First-principles data

formula, symmetry, system, theory, remark, result, measured
Ti4Ga2S, C2/m, -, PET-OMat-S (machine-learned potential), -, lowest zone-center optical phonon frequency (negative if imaginary) 106.3 cm^-1, -
ordered In0.5Ga0.5P0.25Sb0.75, P3m1, -, PET-OMat-S (machine-learned potential), -, volume per atom 31.0 Å³/atom, -
SrRh6Sn3As, P-6m2, [11-20]–[1-100] shear strain: +2.25%, PET-OMAD-S (machine-learned potential), -, E_strain 1.631 meV per atom; τ 1.312 GPa, -
NbW2Pt2Al4, C222, -, optB86b-vdW, doubtful: it includes the strain energy of another functional's geometry, E_f -0.20 eV atom⁻¹, -
ZrCo2Al, Fm-3m, on the lattice of ZrCo2Ga, r²SCAN, -, net magnetic moment μ 0.25 μB/atom, "unstrained ZrCo2Al (L2_1, Fm-3m): saturation moment per atom 0.152 μB"
BaBiSe2F, P4/nmm, "+1.5% uniaxial strain along [110], other dimensions held", AM05, doubtful, orientationally averaged effective hole mass (harmonic average) 1.862 mₑ, -
MnS6F2, C2/m, -, MS2, -, net magnetic moment μ 0.56 μB/atom, -
SrAg2SeTe, P3m1, +3% biaxial strain in the (10-10) plane, GGA-PBEsol, doubtful: the gap is so narrow that the bands may be crossed or inverted, calculated smallest valence-to-conduction band gap at the same k-point 0.099 eV, -
PbCd2ZnSe4, Pm, -, r²SCAN50, -, calculated band gap Eg 3.33 eV, -
Mg6S4SeTe, Cm, -, r²SCAN, doubtful, orientationally averaged effective hole mass (harmonic average) 0.576 mₑ, -
Pb2HfZrO6, P4/mmm, -, MACE-MPA-0 (machine-learned potential), without LO-TO splitting, highest phonon wavenumber at q = 0 (without LO–TO splitting) 740 cm^-1, -
Sn3HfO8, C222, -, mBJ, -, me* 0.41 mₑ, -